Relaxed structures from a DFT study of interstitial C at the Si core of the Frank partial of vacancy type in SiC (P63mc)

They can include metastable forms and reference structures, such as a clean host or a free molecule. Learned potentials proposed many of the starting structures, and made any amorphous part.

The defect in the perfect supercell (C385Si384, charge +2), relaxed in r2SCAN:
769
Lattice="15.992 -20.1532 0 15.992 20.1532 0 0 0 12.3107" pbc="T T T"
C 17.809 -15.678 0.007
Si 15.995 -15.109 0.004
C 10.659 -13.224 0
C 15.992 -13.233 0
C 21.326 -13.223 0.003
Si 14.211 -12.586 0
Si 19.556 -12.58 0.003
C 8.884 -10.7 0
C 14.216 -10.699 0
C 19.548 -10.694 0.002
Si 10.658 -10.072 -0.001
Si 15.992 -10.069 0.001
Si 21.327 -10.071 0.002
C 10.661 -8.187 0
C 15.992 -8.186 0.001
C 21.323 -8.186 0.001
Si 7.109 -7.559 0
Si 12.438 -7.554 0
Si 17.769 -7.553 0.001
Si 23.1 -7.557 0
C 7.109 -5.664 0.001
C 12.438 -5.662 0.001
C 17.768 -5.661 0
C 23.099 -5.663 -0.001
Si 5.335 -5.046 0
Si 10.662 -5.038 0.001
Si 15.992 -5.036 0
Si 21.321 -5.038 -0.001
C 5.333 -3.153 0
C 10.662 -3.15 0.001
C 21.321 -3.15 -0.001
C 15.992 -3.15 0
Si 3.562 -2.533 -0.001
Si 8.888 -2.52 0.001
Si 14.215 -2.518 0.001
Si 19.543 -2.519 0
C 3.558 -0.629 0
C 8.886 -0.625 0.002
C 14.215 -0.625 0.001
C 19.544 -0.624 0
Si 5.345 -0.004 0.003
Si 10.666 -0.001 0.002
Si 15.992 -0.001 0
Si 21.318 -0.001 -0.001
C 5.341 1.89 0.007
C 10.665 1.887 0.002
C 15.992 1.888 0
C 21.32 1.888 -0.001
C 26.654 1.888 -0.001
Si 7.127 2.522 0.003
Si 12.443 2.519 0.001
Si 17.768 2.519 0
C 7.114 4.415 0.004
C 12.44 4.413 0.001
C 17.769 4.413 -0.001
C 28.43 4.422 0.002
Si 5.346 5.047 0.005
Si 10.667 5.038 0.002
Si 15.992 5.036 0
Si 21.318 5.038 -0.001
C 10.663 6.926 0.001
C 15.993 6.925 0
C 21.322 6.926 -0.001
Si 8.889 7.558 0.002
Si 14.216 7.554 0
Si 19.544 7.555 0
Si 24.87 7.561 -0.001
C 14.215 9.45 0
C 8.885 9.452 0.001
C 19.546 9.45 -0.001
Si 10.662 10.073 0
Si 15.992 10.069 -0.001
Si 21.322 10.073 0
C 10.66 11.962 -0.001
C 21.324 11.962 0
Si 17.77 12.586 -0.001
Si 18.048 -17.506 0.059
C 16.259 -17.924 0.447
Si 13.293 -15.078 1.545
C 13.321 -13.209 1.541
C 18.665 -13.207 1.548
Si 11.539 -12.582 1.539
Si 16.884 -12.583 1.543
C 11.548 -10.695 1.539
C 16.881 -10.697 1.539
C 22.212 -10.698 1.541
Si 7.994 -10.076 1.539
Si 13.324 -10.07 1.54
Si 18.66 -10.069 1.541
C 7.996 -8.188 1.539
C 13.327 -8.186 1.539
C 18.657 -8.186 1.54
C 23.988 -8.188 1.539
Si 9.773 -7.556 1.539
Si 15.103 -7.553 1.54
Si 20.435 -7.554 1.54
Si 25.764 -7.561 1.538
C 9.774 -5.662 1.539
C 15.103 -5.661 1.539
C 20.433 -5.661 1.538
C 25.763 -5.665 1.538
Si 7.998 -5.041 1.54
Si 13.327 -5.037 1.539
Si 18.656 -5.037 1.539
Si 23.985 -5.041 1.538
C 2.669 -3.156 1.538
C 7.997 -3.151 1.54
C 23.986 -3.151 1.537
C 29.309 -3.17 1.545
C 13.327 -3.15 1.54
C 18.656 -3.15 1.538
Si 6.225 -2.523 1.54
Si 11.552 -2.519 1.54
Si 16.879 -2.518 1.539
Si 22.207 -2.52 1.538
Si 27.531 -2.528 1.538
C 0.883 -0.626 1.523
C 6.222 -0.625 1.542
C 11.551 -0.625 1.54
C 16.88 -0.624 1.539
C 22.209 -0.625 1.537
C 27.54 -0.624 1.536
Si 2.683 -0.013 1.536
Si 8.005 -0.002 1.542
Si 13.329 -0.001 1.54
Si 18.655 -0.001 1.538
Si 23.981 -0.002 1.537
Si 29.31 -0.016 1.547
C 8.003 1.888 1.544
C 13.328 1.887 1.54
C 18.656 1.888 1.538
C 23.985 1.887 1.536
C 29.333 1.891 1.536
Si 9.783 2.519 1.542
Si 15.105 2.518 1.539
Si 20.43 2.519 1.538
Si 25.753 2.521 1.536
C 4.456 4.419 1.55
C 9.777 4.414 1.541
C 15.105 4.413 1.539
C 20.433 4.413 1.538
C 25.763 4.414 1.538
Si 8.006 5.041 1.543
Si 13.329 5.036 1.54
Si 18.655 5.037 1.538
Si 23.98 5.04 1.538
C 7.999 6.927 1.542
C 13.328 6.925 1.539
C 18.657 6.925 1.538
C 23.987 6.927 1.538
Si 6.227 7.563 1.543
Si 11.553 7.556 1.54
Si 16.88 7.554 1.539
Si 22.208 7.557 1.538
C 16.881 9.45 1.538
C 11.55 9.45 1.539
C 22.211 9.451 1.539
Si 7.999 10.077 1.54
Si 13.327 10.07 1.539
Si 18.658 10.071 1.538
C 13.326 11.961 1.538
C 18.658 11.962 1.538
Si 15.103 12.585 1.538
Si 20.436 12.59 1.538
C 15.102 14.485 1.537
C 20.436 14.488 1.538
Si 13.319 15.092 1.541
Si 18.661 15.101 1.539
Si 16.889 17.6 1.549
C 15.088 -15.679 1.573
Si 18.688 -15.075 1.571
C 2.729 1.886 1.593
Si 4.511 2.527 1.572
Si 15.015 -17.508 1.795
C 16.008 -18.268 3.144
Si 17.795 -17.616 3.116
C 17.773 -15.727 3.085
Si 16.006 -15.074 3.112
C 10.659 -13.224 3.078
C 15.996 -13.207 3.087
C 21.327 -13.222 3.083
Si 14.212 -12.58 3.083
Si 19.556 -12.579 3.089
C 8.884 -10.7 3.078
C 14.215 -10.695 3.079
C 19.548 -10.693 3.082
Si 10.658 -10.072 3.079
Si 15.992 -10.069 3.08
Si 21.327 -10.071 3.08
C 10.661 -8.187 3.078
C 15.992 -8.185 3.079
C 21.323 -8.186 3.079
Si 7.108 -7.559 3.078
Si 12.438 -7.554 3.078
Si 17.769 -7.552 3.079
Si 23.1 -7.556 3.078
C 7.108 -5.663 3.078
C 12.438 -5.662 3.078
C 17.768 -5.661 3.078
C 23.098 -5.662 3.076
Si 5.334 -5.044 3.078
Si 10.662 -5.038 3.078
Si 15.992 -5.036 3.078
Si 21.321 -5.038 3.077
Si 26.649 -5.045 3.076
C 5.332 -3.151 3.078
C 10.662 -3.15 3.079
C 26.65 -3.152 3.076
C 15.992 -3.149 3.078
C 21.321 -3.15 3.076
Si 3.56 -2.527 3.081
Si 8.888 -2.521 3.079
Si 14.215 -2.518 3.078
Si 19.543 -2.518 3.077
Si 24.869 -2.522 3.076
C 3.553 -0.626 3.078
C 8.886 -0.625 3.08
C 14.215 -0.625 3.079
C 19.544 -0.624 3.077
C 24.873 -0.626 3.075
C 30.205 -0.63 3.074
Si 5.343 -0.006 3.083
Si 10.666 -0.001 3.08
Si 15.992 -0.001 3.078
Si 21.318 -0.001 3.076
Si 26.643 -0.005 3.077
C 5.357 1.885 3.101
C 10.665 1.887 3.081
C 15.992 1.887 3.078
C 21.32 1.888 3.076
C 26.647 1.886 3.074
Si 7.133 2.521 3.09
Si 12.443 2.519 3.079
Si 17.767 2.519 3.077
Si 23.092 2.52 3.075
Si 28.404 2.524 3.09
C 7.116 4.415 3.084
C 12.441 4.413 3.079
C 17.769 4.413 3.077
C 23.098 4.414 3.076
C 28.425 4.417 3.08
Si 5.348 5.048 3.09
Si 10.667 5.038 3.08
Si 15.992 5.036 3.078
Si 21.318 5.038 3.076
Si 26.64 5.045 3.079
C 10.663 6.926 3.079
C 15.993 6.925 3.078
C 21.322 6.926 3.077
Si 8.889 7.559 3.08
Si 14.216 7.554 3.078
Si 19.544 7.556 3.077
Si 24.87 7.561 3.078
C 14.216 9.45 3.077
C 8.885 9.452 3.079
C 19.546 9.451 3.077
Si 10.662 10.073 3.078
Si 15.993 10.07 3.077
Si 21.322 10.074 3.077
C 10.66 11.962 3.077
C 15.992 11.961 3.076
C 21.323 11.964 3.077
Si 12.436 12.586 3.078
Si 17.77 12.588 3.077
C 12.434 14.482 3.079
C 17.769 14.487 3.077
Si 15.992 15.099 3.077
C 15.99 16.996 3.076
Si 14.21 17.618 3.077
Si 15.982 20.138 3.081
C 15.104 -15.734 4.627
Si 13.32 -15.104 4.621
Si 18.671 -15.103 4.63
C 13.326 -13.223 4.617
C 18.661 -13.22 4.622
Si 11.545 -12.589 4.617
Si 16.888 -12.578 4.626
C 11.55 -10.699 4.617
C 16.883 -10.692 4.62
C 22.213 -10.698 4.619
Si 7.994 -10.076 4.617
Si 13.324 -10.07 4.618
Si 18.66 -10.067 4.62
C 7.996 -8.188 4.617
C 13.327 -8.186 4.617
C 18.658 -8.184 4.618
C 23.988 -8.188 4.617
Si 9.773 -7.556 4.617
Si 15.103 -7.553 4.618
Si 20.435 -7.553 4.617
Si 25.764 -7.56 4.616
C 9.774 -5.662 4.617
C 15.104 -5.661 4.617
C 20.433 -5.661 4.616
C 25.763 -5.664 4.615
Si 7.998 -5.041 4.617
Si 13.327 -5.037 4.617
Si 18.656 -5.036 4.617
Si 23.985 -5.041 4.615
C 2.667 -3.153 4.616
C 7.998 -3.151 4.618
C 23.985 -3.151 4.614
C 29.316 -3.155 4.613
C 13.327 -3.15 4.617
C 18.656 -3.149 4.616
Si 6.225 -2.523 4.619
Si 11.552 -2.519 4.618
Si 16.879 -2.518 4.617
Si 22.206 -2.52 4.615
Si 27.536 -2.525 4.614
C 0.891 -0.629 4.605
C 6.222 -0.627 4.62
C 11.551 -0.625 4.618
C 16.879 -0.624 4.617
C 22.208 -0.625 4.615
C 27.539 -0.626 4.613
Si 2.672 -0.005 4.62
Si 8.004 -0.002 4.62
Si 13.329 -0.001 4.618
Si 18.655 -0.001 4.616
Si 23.98 -0.002 4.614
Si 29.309 -0.007 4.616
C 2.678 1.889 4.635
C 8.006 1.887 4.626
C 13.329 1.887 4.618
C 18.655 1.888 4.615
C 23.983 1.887 4.613
C 29.316 1.889 4.615
Si 4.461 2.523 4.632
Si 9.784 2.519 4.622
Si 15.105 2.518 4.617
Si 20.429 2.519 4.614
Si 25.751 2.521 4.614
C 4.448 4.417 4.623
C 9.778 4.413 4.62
C 15.105 4.413 4.617
C 20.433 4.413 4.615
C 25.761 4.414 4.615
Si 8.006 5.041 4.622
Si 13.329 5.036 4.617
Si 18.655 5.037 4.616
Si 23.98 5.04 4.615
C 8 6.927 4.62
C 13.328 6.925 4.617
C 18.657 6.925 4.616
C 23.986 6.927 4.616
Si 6.227 7.563 4.622
Si 11.553 7.556 4.618
Si 16.88 7.554 4.616
Si 22.207 7.558 4.616
C 16.881 9.45 4.616
C 11.55 9.45 4.617
C 22.211 9.452 4.616
Si 7.999 10.077 4.618
Si 13.328 10.07 4.617
Si 18.658 10.072 4.616
C 13.326 11.96 4.616
C 18.658 11.962 4.616
Si 15.103 12.587 4.615
Si 20.435 12.591 4.616
C 15.101 14.485 4.614
C 20.435 14.489 4.616
Si 13.323 15.104 4.615
Si 18.66 15.106 4.616
Si 16.884 17.622 4.614
Si 15.095 -17.626 4.664
C 30.207 -0.628 6.149
Si 28.411 2.522 6.149
C 15.99 16.997 6.148
Si 15.991 20.14 6.144
C 16.002 -18.273 6.157
Si 17.78 -17.629 6.168
C 17.771 -15.736 6.162
Si 15.998 -15.1 6.162
C 10.66 -13.225 6.155
C 15.994 -13.22 6.159
C 21.326 -13.224 6.159
Si 14.214 -12.587 6.157
Si 19.554 -12.586 6.16
C 8.884 -10.7 6.155
C 14.216 -10.698 6.156
C 19.548 -10.697 6.158
Si 10.659 -10.074 6.155
Si 15.992 -10.068 6.158
Si 21.326 -10.072 6.157
C 10.661 -8.188 6.156
C 15.992 -8.185 6.157
C 21.323 -8.186 6.156
Si 7.108 -7.559 6.155
Si 12.438 -7.554 6.156
Si 17.769 -7.552 6.156
Si 23.099 -7.557 6.155
C 7.108 -5.663 6.156
C 12.439 -5.662 6.156
C 17.768 -5.66 6.156
C 23.098 -5.663 6.154
Si 5.333 -5.044 6.155
Si 10.663 -5.039 6.156
Si 15.992 -5.036 6.156
Si 21.32 -5.038 6.155
Si 26.649 -5.045 6.152
C 5.332 -3.152 6.156
C 10.662 -3.151 6.156
C 21.32 -3.15 6.154
C 26.65 -3.153 6.151
C 15.992 -3.149 6.156
Si 3.559 -2.525 6.155
Si 8.889 -2.521 6.157
Si 14.215 -2.518 6.156
Si 19.543 -2.519 6.155
Si 24.87 -2.522 6.153
C 3.556 -0.626 6.157
C 8.887 -0.626 6.158
C 14.215 -0.625 6.156
C 19.543 -0.625 6.154
C 24.872 -0.626 6.152
Si 5.339 -0.003 6.159
Si 10.666 -0.001 6.158
Si 15.992 -0.001 6.156
Si 21.317 -0.001 6.153
Si 26.642 -0.004 6.15
C 5.338 1.887 6.165
C 10.666 1.887 6.159
C 15.992 1.888 6.156
C 21.318 1.887 6.152
C 26.644 1.887 6.15
Si 7.12 2.52 6.162
Si 12.444 2.519 6.157
Si 17.768 2.519 6.155
Si 23.088 2.52 6.151
C 7.112 4.414 6.159
C 12.441 4.413 6.157
C 17.769 4.413 6.155
C 23.096 4.414 6.153
C 28.426 4.415 6.154
Si 5.342 5.044 6.161
Si 10.668 5.038 6.158
Si 15.993 5.036 6.155
Si 21.317 5.038 6.154
Si 26.644 5.043 6.154
C 10.664 6.926 6.157
C 15.993 6.925 6.155
C 21.322 6.926 6.155
Si 8.89 7.559 6.158
Si 14.217 7.554 6.156
Si 19.544 7.555 6.155
Si 24.872 7.56 6.155
C 14.216 9.449 6.155
C 8.886 9.452 6.157
C 19.546 9.45 6.154
Si 10.663 10.073 6.156
Si 15.993 10.07 6.154
Si 21.322 10.074 6.155
C 10.661 11.963 6.154
C 15.992 11.96 6.153
C 21.323 11.963 6.155
Si 12.437 12.589 6.154
Si 17.769 12.589 6.154
C 12.435 14.486 6.152
C 17.769 14.487 6.154
Si 15.992 15.102 6.151
Si 14.212 17.624 6.15
Si 15.091 -17.627 7.648
C 15.102 -15.738 7.694
Si 13.319 -15.106 7.69
Si 18.668 -15.105 7.695
C 13.326 -13.225 7.694
C 18.66 -13.222 7.698
Si 11.545 -12.59 7.693
Si 16.885 -12.585 7.696
C 11.55 -10.7 7.694
C 16.881 -10.697 7.697
C 22.213 -10.699 7.696
Si 7.994 -10.077 7.694
Si 13.325 -10.072 7.695
Si 18.659 -10.069 7.695
C 7.996 -8.189 7.694
C 13.327 -8.187 7.695
C 18.657 -8.185 7.695
C 23.988 -8.189 7.694
Si 9.773 -7.557 7.694
Si 15.103 -7.553 7.695
Si 20.435 -7.554 7.695
Si 25.764 -7.561 7.693
C 9.774 -5.663 7.695
C 15.103 -5.661 7.695
C 20.433 -5.661 7.694
C 25.762 -5.666 7.691
Si 7.999 -5.041 7.694
Si 13.327 -5.037 7.695
Si 18.656 -5.036 7.694
Si 23.984 -5.041 7.692
C 2.668 -3.155 7.692
C 7.998 -3.151 7.695
C 13.327 -3.15 7.695
C 23.984 -3.152 7.691
C 29.315 -3.156 7.688
C 18.656 -3.15 7.694
Si 6.225 -2.523 7.694
Si 11.552 -2.519 7.695
Si 16.879 -2.518 7.694
Si 22.206 -2.52 7.692
Si 27.534 -2.527 7.689
C 0.893 -0.637 7.676
C 6.222 -0.626 7.696
C 11.551 -0.625 7.696
C 16.88 -0.624 7.695
C 22.206 -0.626 7.692
C 27.536 -0.628 7.689
Si 2.671 -0.005 7.693
Si 8.003 -0.002 7.697
Si 13.329 -0.001 7.695
Si 18.655 -0.001 7.694
Si 23.977 -0.003 7.689
Si 29.307 -0.008 7.682
C 2.67 1.888 7.708
C 8.001 1.887 7.699
C 13.329 1.887 7.696
C 18.656 1.888 7.694
C 23.976 1.886 7.688
C 29.31 1.887 7.683
Si 4.453 2.522 7.699
Si 9.781 2.519 7.697
Si 15.106 2.518 7.695
Si 20.43 2.519 7.693
Si 25.741 2.521 7.682
C 4.446 4.415 7.699
C 9.777 4.413 7.696
C 15.105 4.413 7.695
C 20.433 4.413 7.693
C 25.759 4.414 7.691
Si 8.005 5.04 7.697
Si 13.33 5.036 7.695
Si 18.655 5.036 7.694
Si 23.979 5.04 7.692
C 7.999 6.927 7.697
C 13.328 6.925 7.695
C 18.657 6.925 7.694
C 23.986 6.927 7.693
Si 6.227 7.563 7.696
Si 11.553 7.556 7.695
Si 16.88 7.554 7.694
Si 22.207 7.557 7.693
C 16.881 9.45 7.693
C 11.55 9.45 7.695
C 22.211 9.451 7.693
Si 7.999 10.077 7.695
Si 13.327 10.07 7.693
Si 18.658 10.071 7.693
C 13.326 11.96 7.692
C 18.658 11.961 7.692
Si 15.102 12.585 7.691
Si 20.436 12.591 7.693
C 15.1 14.482 7.687
C 20.436 14.488 7.694
Si 13.323 15.102 7.689
Si 18.66 15.104 7.692
Si 16.885 17.616 7.681
C 15.999 -18.281 9.168
Si 17.777 -17.617 9.233
C 17.772 -15.73 9.24
Si 15.999 -15.1 9.223
C 10.659 -13.225 9.232
C 15.991 -13.225 9.236
C 21.326 -13.223 9.235
Si 14.212 -12.587 9.231
Si 19.556 -12.58 9.23
C 8.884 -10.7 9.233
C 14.215 -10.699 9.233
C 19.548 -10.694 9.233
Si 10.659 -10.074 9.233
Si 15.992 -10.07 9.234
Si 21.327 -10.071 9.234
C 10.661 -8.188 9.233
C 15.992 -8.186 9.234
C 21.323 -8.186 9.234
Si 7.108 -7.559 9.233
Si 12.438 -7.555 9.233
Si 17.769 -7.553 9.234
Si 23.1 -7.557 9.233
C 7.109 -5.664 9.233
C 12.439 -5.662 9.234
C 17.768 -5.661 9.233
C 23.099 -5.663 9.232
Si 5.335 -5.045 9.232
Si 10.663 -5.039 9.233
Si 15.992 -5.036 9.234
Si 21.321 -5.038 9.232
Si 26.648 -5.047 9.229
C 5.334 -3.152 9.233
C 10.662 -3.151 9.234
C 21.321 -3.15 9.232
C 26.647 -3.156 9.226
C 15.992 -3.15 9.233
Si 3.562 -2.528 9.229
Si 8.888 -2.521 9.234
Si 14.216 -2.518 9.234
Si 19.543 -2.519 9.233
Si 24.867 -2.524 9.229
C 3.556 -0.624 9.235
C 8.887 -0.625 9.235
C 14.216 -0.625 9.234
C 19.544 -0.625 9.233
C 24.866 -0.628 9.228
C 30.203 -0.634 9.225
Si 5.341 -0.005 9.234
Si 10.666 -0.001 9.235
Si 15.992 -0.001 9.233
Si 21.318 -0.001 9.232
Si 26.633 -0.009 9.222
C 5.338 1.886 9.235
C 10.665 1.887 9.235
C 15.992 1.887 9.233
C 21.32 1.887 9.232
C 26.624 1.882 9.22
Si 7.122 2.521 9.236
Si 12.443 2.519 9.234
Si 17.768 2.519 9.233
Si 23.091 2.519 9.231
Si 28.371 2.524 9.193
C 7.113 4.414 9.236
C 12.441 4.413 9.234
C 17.769 4.413 9.233
C 23.098 4.413 9.232
C 28.423 4.414 9.229
Si 5.345 5.045 9.232
Si 10.667 5.037 9.235
Si 15.993 5.036 9.233
Si 21.318 5.037 9.232
Si 26.639 5.045 9.229
C 10.663 6.926 9.234
C 15.993 6.925 9.233
C 21.322 6.926 9.232
Si 8.889 7.558 9.235
Si 14.216 7.554 9.233
Si 19.544 7.555 9.232
Si 24.871 7.561 9.232
C 14.215 9.449 9.233
C 8.885 9.452 9.234
C 19.546 9.45 9.232
Si 10.662 10.073 9.233
Si 15.992 10.069 9.232
Si 21.322 10.073 9.232
C 10.66 11.962 9.232
C 15.992 11.96 9.231
C 21.324 11.962 9.232
Si 12.436 12.586 9.229
Si 17.77 12.585 9.231
C 12.434 14.482 9.226
C 17.769 14.483 9.23
Si 15.99 15.09 9.224
C 15.987 16.983 9.216
Si 14.209 17.613 9.223
Si 15.987 20.122 9.194
Si 14.948 -17.601 10.516
C 0.912 -0.683 10.716
Si 29.282 -0.031 10.745
C 29.247 1.872 10.737
Si 16.898 17.567 10.738
C 15.099 -15.762 10.768
Si 13.307 -15.101 10.77
Si 18.685 -15.077 10.753
C 13.327 -13.225 10.771
C 18.664 -13.208 10.771
Si 11.543 -12.59 10.771
Si 16.884 -12.585 10.771
C 11.55 -10.7 10.772
C 16.881 -10.698 10.774
C 22.212 -10.699 10.774
Si 7.994 -10.076 10.771
Si 13.325 -10.072 10.772
Si 18.66 -10.069 10.773
C 7.996 -8.189 10.772
C 13.327 -8.187 10.773
C 18.657 -8.186 10.773
C 23.988 -8.188 10.772
Si 9.773 -7.556 10.772
Si 15.103 -7.553 10.773
Si 20.435 -7.554 10.772
Si 25.764 -7.561 10.771
C 9.774 -5.662 10.772
C 15.103 -5.662 10.772
C 20.433 -5.662 10.772
C 25.763 -5.665 10.77
Si 7.998 -5.041 10.772
Si 13.327 -5.037 10.772
Si 18.656 -5.037 10.772
Si 23.985 -5.041 10.771
C 2.677 -3.169 10.769
C 7.997 -3.151 10.773
C 13.327 -3.15 10.773
C 23.985 -3.151 10.77
C 29.306 -3.17 10.758
C 18.656 -3.15 10.772
Si 6.225 -2.523 10.772
Si 11.552 -2.519 10.773
Si 16.879 -2.518 10.772
Si 22.206 -2.52 10.771
Si 27.525 -2.534 10.764
C 6.222 -0.625 10.774
C 11.551 -0.625 10.774
C 16.88 -0.624 10.772
C 22.208 -0.625 10.771
C 27.523 -0.635 10.761
Si 2.682 -0.015 10.776
Si 8.005 -0.002 10.774
Si 13.329 -0.001 10.773
Si 18.655 -0.001 10.772
Si 23.98 -0.003 10.769
C 2.663 1.892 10.79
C 8.002 1.887 10.774
C 13.328 1.887 10.773
C 18.656 1.888 10.771
C 23.984 1.887 10.771
Si 4.476 2.524 10.768
Si 9.782 2.519 10.774
Si 15.105 2.518 10.772
Si 20.43 2.519 10.771
Si 25.751 2.521 10.769
C 4.451 4.418 10.774
C 9.777 4.413 10.774
C 15.105 4.413 10.772
C 20.433 4.413 10.771
C 25.762 4.414 10.77
Si 8.005 5.041 10.774
Si 13.329 5.036 10.773
Si 18.656 5.036 10.771
Si 23.98 5.039 10.77
C 7.999 6.927 10.774
C 13.328 6.925 10.772
C 18.657 6.925 10.771
C 23.987 6.926 10.771
Si 6.226 7.563 10.774
Si 11.553 7.556 10.773
Si 16.88 7.554 10.772
Si 22.208 7.557 10.771
C 16.881 9.45 10.771
C 11.55 9.45 10.772
C 22.211 9.451 10.771
Si 7.999 10.077 10.773
Si 13.327 10.07 10.771
Si 18.658 10.071 10.771
C 13.326 11.961 10.77
C 18.658 11.962 10.771
Si 15.103 12.584 10.77
Si 20.437 12.588 10.771
C 15.102 14.484 10.768
C 20.439 14.484 10.771
Si 13.319 15.091 10.764
Si 18.665 15.092 10.769
C 15.732 -18.653 11.868
Si 26.649 -5.047 12.309
C 26.649 -3.154 12.309
Si 24.869 -2.522 12.309
C 30.147 -0.685 12.3
C 24.874 -0.625 12.309
Si 26.643 -0.005 12.307
Si 23.092 2.519 12.309
Si 28.415 2.535 12.308
C 23.098 4.414 12.309
Si 26.639 5.045 12.309
C 15.992 11.961 12.309
Si 12.436 12.586 12.309
C 12.435 14.483 12.308
C 17.769 14.486 12.309
Si 15.991 15.093 12.308
C 15.988 17.004 12.303
Si 14.177 17.566 12.306
Si 15.957 19.812 12.251
